First-principles data

Task: estimate the r²SCAN+rVV10 result for a film of cubic Pt(100) on cubic AlAs(100), lattice match 2 (remark: this method failed a lab check: work of separation).
Answer: work of separation 3.99 J/m²

Q: What does r²SCAN+rVV10 give for ZrSe2 monolayer supported on NbS2?
A: The unrelaxed work of separation is 0.271 J/m², the spacing is 3.28 Å, the work function of the contact is 6.29 eV and the change of vacuum level on adding the sheet is -0.301 eV.

Q: What does r²SCAN+rVV10 give for a bilayer of Nb2CS2?
A: The normal stiffness is 64.8 GPa/nm, the shear stiffness is 19.0 GPa/nm and the gap between the layers' outermost nuclei is 3.00 Å.

Q: What does r²SCAN+rVV10 with HSE06 band edges give for SiH on ZrSe2 (remark: this method failed a lab check: barrier for holes)?
A: The hole barrier from the lower sheet into the upper is -0.462 eV.

Q: What does r²SCAN give for Sc3MgN in Pm-3m?
A: The magnetic moment is 0.00 μB per atom.

Q: What does r²SCAN give for AlPd/ZrO2 (remark: a learned potential made the glass)?
A: The work function of the parted electrode is 4.33 eV and the unrelaxed work of separation is 1.82 J/m².

Task: estimate the a dielectric-dependent hybrid + spin-orbit coupling result for the interface of NaTa0.5Sb0.5O3 with PbTiO3 grown on LSAT(001) (remark: this method failed a lab check: barrier for electrons).
Answer: electron barrier from the first layer into the second -1.26 eV

Q: What does r²SCAN+rVV10 with HSE06 band edges give for cubic BeS(110) covered by hexagonal AlN(11-20)?
A: The valence offset (film less substrate) is -1.25 eV and the conduction offset (film less substrate) is 0.317 eV.

Q: What does r²SCAN+rVV10 with HSE06 band edges give for TiO2(101) (I4_1/amd) covered by trigonal SnS2(0001)?
A: The valence offset (film less substrate) is 1.17 eV and the conduction offset (film less substrate) is -0.139 eV.

Q: What does r²SCAN+rVV10 with HSE06 band edges give for trigonal Ge2Sb2Te5(0001) covered by monoclinic HfZrO4(001) [ferroelectric hafnia (100)]?
A: The valence offset (film less substrate) is -4.01 eV and the conduction offset (film less substrate) is 1.38 eV.

Q: What does r²SCAN+rVV10 give for a film of cubic CuI(110) on cubic Si(110), lattice match 2?
A: The work of separation is 1.05 J/m², the shortest distance across is 2.31 Å and the interface dipole is -0.315 eV.

Task: estimate the the RPA on formation and cohesion (on r²SCAN's orbitals) result for WTa3C3 in R3m.
Answer: formation energy by the RPA -0.59 eV per atom and cohesive energy by the RPA 8.30 eV per atom

Q: What does r²SCAN+rVV10 give for a film of cubic CaO(100) on trigonal La2O3(0001)?
A: The work of separation is 0.948 J/m², the shortest distance across is 2.35 Å and the interface dipole is -0.722 eV.

Q: What does r²SCAN with HSE06 band edges give for a Eu contact to BP(110) (remark: this method failed a lab check: a barrier's change between two contacts on one III–V crystal; this method failed a lab check: a barrier's change between two nitrides or other such compounds on Si or Ge)?
A: The electron barrier is 1.14 eV and the hole barrier is 0.808 eV.

Q: What does r²SCAN+rVV10 with HSE06 band edges give for MoSSe monolayer (S side down) supported on TiN(100) (remark: this method failed a lab check: a barrier's change between two contacts, against spectra)?
A: The electron barrier is 0.135 eV and the hole barrier is 1.81 eV.

Q: What does r²SCAN+rVV10 give for a film of cubic Ag(100) on rhombohedral GaF3(11-20), lattice match 3 (remark: this method failed a lab check: work of separation)?
A: The work of separation is 0.423 J/m².

Q: What does r²SCAN+rVV10 give for a film of hexagonal Co(10-11) on rhombohedral Ba3As2O8(01-12) (remark: this method failed a lab check: work of separation)?
A: The work of separation is 0.846 J/m².

Task: estimate the r²SCAN+rVV10 result for I4/mmm MoSi2(001) on P21/c HfO2(10-1).
Answer: shortest distance across 1.65 Å and interface dipole 0.984 eV

Q: What does r²SCAN+rVV10 give for a film of tetragonal Ti5Si4(001) on cubic CaO(100) (remark: this method failed a lab check: work of separation)?
A: The work of separation is 1.39 J/m².

Q: What does r²SCAN+rVV10 give for a film of cubic BaF2(111) on orthorhombic AlGaN2(100) [wurtzite (11-20)]?
A: The work of separation is 1.50 J/m², the shortest distance across is 1.79 Å and the interface dipole is -2.27 eV.

Task: estimate the r²SCAN+rVV10 with HSE06 band edges result for orthorhombic LaScO3(001) covered by cubic ZnSe(110), lattice match 2.
Answer: valence offset (film less substrate) 1.62 eV and conduction offset (film less substrate) -1.88 eV

Q: What does r²SCAN+rVV10 give for a film of rhombohedral PdCoO2(0001) on cubic In2O3(100), lattice match 2?
A: The shortest distance across is 2.00 Å.

Q: What does r²SCAN+rVV10 with HSE06 band edges give for V(110) bonded to LaScO3(100) (orthorhombic perovskite type)?
A: The electron barrier is 1.27 eV.

Task: estimate the r²SCAN+rVV10 with HSE06 band edges result for F-43m ZnS(110) on C2/c Y2SiO5(20-1).
Answer: valence offset (film less substrate) 1.77 eV and conduction offset (film less substrate) -1.39 eV